Simulation summary

zinc-blende InP, P-site O complexed with an interstitial H atom, charge +2, atom: P with 4 In at 2.51 to 2.61 Å, 2.9 Å from the defect
functional: HSE06 ΔSCF on r²SCAN geometries
remark: such values missed their lab check, which had only other elements; one k-point can split like atoms by about 0.3 eV
P 2p core-electron binding energy shift (ΔCEBE) relative to the pristine lattice: 0.64 eV

4H-SiC, C-site P complexed with an interstitial O atom, 4H polytype, charge -1, on the C site with 4 Si at 1.89 Å, atom: P with 4 Si at 2.14 to 2.19 Å, part of the defect
functional: PBEsol ΔSCF on r²SCAN geometries
remark: such values missed their lab check, which had only other elements
P 2p core-level shift with respect to P_Si in the +1 charge state: -3.81 eV

beta-Si$_3$N$_4$, Si-site P complexed with an interstitial H atom, charge -2, atom: P with 2 N at 1.79 to 1.81 Å and 1 Si at 2.23 Å, part of the defect
functional: r²SCAN ΔSCF
remark: such values missed their lab check, which had only other elements
P 2p core-level shift with respect to P_Si in the +1 charge state: -6.49 eV
initial-state component of the P 2p XPS chemical shift, referenced to phosphorus substituting for silicon in the +1 charge state: -6.21 eV
final-state contribution to the P 2p core-level shift relative to P on the Si site in charge state +1: -0.28 eV

low quartz (SiO$_2$), Si-site Hf complexed with Si-site P, charge +1, atom: P with 4 O at 1.51 to 1.54 Å, part of the defect
functional: r²SCAN ΔSCF
remark: such values missed their lab check, which had only other elements
P 2p core-level shift with respect to P_Si in the +1 charge state: -0.39 eV
initial-state component of the P 2p XPS chemical shift, referenced to phosphorus substituting for silicon in the +1 charge state: -0.35 eV
final-state contribution to the P 2p core-level shift relative to P on the Si site in charge state +1: -0.04 eV